When Ba3Fe2O6 (space group #139) is calculated with HSE06, the calculated electronic band gap is 2.99 eV.

When Bi2SnTe4 (space group R-3m) is calculated with r2SCAN+rVV10 (remark: without spin-orbit coupling), the calculated electronic band gap is 0.66 eV.

When DyNi2Ga (space group Pna21) is calculated with r²SCAN (remark: 4f levels left out), the calculated electronic band gap is 0.00 eV.

We ran HSE06 with spin-orbit coupling on BiHg2I2 (space group #14) and found that its calculated electronic band gap is 1.48 eV.

When CuRh2Se4 (space group #227) is calculated with r²SCAN, the calculated electronic band gap is 0.00 eV. Measurements on it find a band gap of 0 eV (spinel, a metal, no gap).

When FeCrTeO6 (space group P42nm) is calculated with r²SCAN, the calculated electronic band gap is 0.96 eV.

We ran DD-r2SCANH with spin-orbit coupling on indium arsenate (space group #14) and found that its calculated electronic band gap is 3.38 eV.

We ran HSE06+D3 on TlAgSe (space group Pnma) and found that its calculated electronic band gap is 0.97 eV.

When Tl2IrF6 (space group P-3m1) is calculated with HSE06, the calculated electronic band gap is 1.96 eV.

When Bi2TiO5 (space group #36) is calculated with HSE06, the calculated electronic band gap is 3.89 eV.

We ran HSE06 on Mg2ZnS3 (space group #9) and found that its calculated electronic band gap is 4.16 eV.

We ran r2SCANh on Li4Sr3Ge2N6 (space group #12) and found that its calculated electronic band gap is 3.42 eV.